DFT results

Q: What does B3LYP give for rock salt chromium nitride?
A: The theoretical energy band gap is 1.70 eV.

Q: What does HSEsol give for Pb2MnO4 (P-421c)?
A: The theoretical energy band gap is 2.41 eV.

Task: estimate the QSGW with the vertex result for rhombohedral indium hydroxide (R-3, No. 148) (structure relaxed at the r²SCAN level).
Answer: theoretical energy band gap 6.62 eV
Experiment gives In(OH)3 (Im-3) a band gap of 5.17 eV.

Task: estimate the PBE0 result for orthorhombic K2PdSe10 (Pbam, No. 55).
Answer: theoretical energy band gap 2.54 eV